Computed values

DD-PBE0 on HSE06 geometries run on Si2N2O (Cmc21), Al on Si's site next to B on Si's site, charge +1, spin 3/2, about C1 symmetry, nucleus: Si with 1 O at 1.61 Å and 3 N at 1.69 to 1.78 Å, 1.78 Å from the atom with the most spin (remark: the isotropic part lacks core polarization) finished: isotropic ²⁹Si hyperfine coupling a = 10.2 MHz, axial ²⁹Si hyperfine coupling b (A∥ = a + 2b) = -0.13 MHz
DD-PBE0 on HSE06 geometries run on zircon-type HfSiO₄, point defect Mn_Hf, charge -2, spin 5/2, about D2d symmetry, nucleus: Si with 4 O at 1.60 to 1.64 Å, 3.61 Å from the atom with the most spin, mean of 4 alike (remark: the isotropic part lacks core polarization) finished: isotropic ²⁹Si hyperfine coupling a = -2.18 MHz, axial ²⁹Si hyperfine coupling b (A∥ = a + 2b) = -0.40 MHz
HSE06 run on diamond cubic Si (Fd-3m), Ga on Si's site next to Te on Si's site, charge 0, spin 1/2, about C3v symmetry, nucleus: Si with 4 Si at 2.36 Å, 4.48 Å from the atom with the most spin, mean of 3 alike, the higher in isotropic coupling's size of 2 such (remark: the cell is far too small for this state; sensitive to the k-mesh; the isotropic part lacks core polarization) finished: isotropic ²⁹Si hyperfine coupling a = -22.9 MHz, axial ²⁹Si hyperfine coupling b (A∥ = a + 2b) = 0.07 MHz
HSE06 run on 4H-SiC (No. 186), (Be_Si–P_Si) defect complex, 4H polytype, charge 0, spin 1/2, on the hexagonal site of Si and the quasi-cubic site of Si, about C1 symmetry, nucleus: Si with 4 C at 1.86 to 1.90 Å, 1.86 Å from the atom with the most spin, the highest in isotropic coupling's size of 3 such (remark: the isotropic part lacks core polarization) finished: isotropic ²⁹Si hyperfine coupling a = 28.6 MHz, axial ²⁹Si hyperfine coupling b (A∥ = a + 2b) = -1.05 MHz
r2SCAN on HSE06 geometries run on zinc-blende Si₀.₅Ge₀.₅ (No. 216), point defect Pt_Si, an ordered alloy, charge +1, spin 1/2, about C3v symmetry, nucleus: Si with 4 Ge at 2.40 Å, 7.8 Å from the atom with the most spin, mean of 3 alike (remark: sensitive to the k-mesh; the isotropic part lacks core polarization) finished: isotropic ²⁹Si hyperfine coupling a = -7.56 MHz, axial ²⁹Si hyperfine coupling b (A∥ = a + 2b) = -1.64 MHz
HSE06 run on wurtzite AlN (P63mc), Sc on Al's site next to Si on Al's site, charge 0, spin 1/2, about C1 symmetry, nucleus: Si with 4 N at 1.71 to 1.79 Å, part of the defect, 3.18 Å from the atom with the most spin (remark: the isotropic part lacks core polarization) finished: isotropic ²⁹Si hyperfine coupling a = -35.7 MHz, axial ²⁹Si hyperfine coupling b (A∥ = a + 2b) = -1.77 MHz
HSE06 run on β-Si₃N₄, point defect Nb_Si, charge -1, spin 1, about Cs symmetry, nucleus: Si with 4 N at 1.69 to 1.75 Å, 3.34 Å from the atom with the most spin, mean of 2 alike (remark: the isotropic part lacks core polarization) finished: isotropic ²⁹Si hyperfine coupling a = -18.9 MHz, axial ²⁹Si hyperfine coupling b (A∥ = a + 2b) = -0.81 MHz
HSE06 run on wurtzite GaN (No. 186), (Fe_Ga–Si_Ga) defect complex, charge +1, spin 5/2, about C1 symmetry, nucleus: Si with 4 N at 1.77 to 1.79 Å, part of the defect, 3.18 Å from the atom with the most spin (remark: the isotropic part lacks core polarization) finished: isotropic ²⁹Si hyperfine coupling a = -1.97 MHz, axial ²⁹Si hyperfine coupling b (A∥ = a + 2b) = -0.47 MHz
DD-PBE0 on HSE06 geometries run on low quartz (SiO₂), (Zr_Si–Oᵢ) defect complex, charge +1, spin 1/2, about C1 symmetry, nucleus: Si with 4 O at 1.60 to 1.63 Å, 4.16 Å from the atom with the most spin (remark: the isotropic part lacks core polarization) finished: isotropic ²⁹Si hyperfine coupling a = 0.09 MHz, axial ²⁹Si hyperfine coupling b (A∥ = a + 2b) = -0.21 MHz
PBEsol on HSE06 geometries run on alpha-Al2O3 (R-3c), Si on Al's site next to Zn on Al's site, charge +1, spin 1/2, about C1 symmetry, nucleus: Si with 6 O at 1.73 to 1.88 Å, part of the defect, 3.23 Å from the atom with the most spin (remark: the isotropic part lacks core polarization) finished: isotropic ²⁹Si hyperfine coupling a = 0.91 MHz, axial ²⁹Si hyperfine coupling b (A∥ = a + 2b) = -0.16 MHz